DFT results

TiFeRhGe in F-43m was studied in DFT (r2SCAN), where its largest sphere-integrated spin magnetic moment equals 1.98 μ_B.

Within DFT (r2SCAN), La10GaSi5 in C2 is found to have a largest sphere-integrated spin magnetic moment of 0.09 μ_B.